Simulation summary

formula; symmetry; functional; result
PdNb2O6; C2/c; r²SCAN; "d_NN(Nb–O) 1.81 Å; d_NN(Pd–O) 2.00 Å"
CaCuPtO4; Imma; r2SCAN+U; "⟨q_Bader⟩(Ca) 1.58 e; ⟨q_Bader⟩(Cu) 1.18 e; ⟨q_Bader⟩(Pt) 1.60 e; ⟨q_Bader⟩(O) -1.09 e"